{"formula": "tetragonal Cs₂SnClI₅", "sg": "No. 107", "xc": "DFT-PBEsol", "remark": "doubtful: the gap is so narrow that the bands may be crossed or inverted", "calculated energy band gap [eV]": 0.14}
{"formula": "tetragonal ScInN₂", "sg": "No. 123", "xc": "DFT (r2SCAN)", "calculated energy band gap [eV]": 0.98}